| Compound | Space group | Theory | Bulk modulus [GPa] |
|---|---|---|---|
| rhombohedral RbLuTe2 | R-3m, rhombohedral | PET-OMAD-S+D3(BJ) (machine-learned potential) | 33 |